Computed values

formula; space group; method; surface energy γ [J/m²]
cubic Bi3In4(611) slab; No. 220; r2SCAN+rVV10; 0.53
rhombohedral VNaO3(01-12) slab; No. 161; DFT (r2SCAN); 0.56
triclinic B4P4H16F4(10-1) slab; No. 1; r2SCAN+rVV10; 0.23
tetragonal AgP3(001) slab; No. 122; DFT (r2SCAN); 0.53